Computed values

formula  space group  system  method  remark  result
RuNi5  Amm2  +3.6% biaxial strain in the (010) plane  DFT-HSE06  doubtful: the cells may be in different spin or electronic states, so their differences needn't come from the stated change  N(E) within ~0.2 eV of EF 0.406 states/eV per atom; spin polarisation near the Fermi level -38.40 %; highest spin magnetic moment among all atomic sites 1.232 Bohr magnetons
Ba6SnO8  Fm-3m  +3% biaxial strain in the (001) plane, other dimensions held  EV93  -  calculated electronic band gap 1.8 eV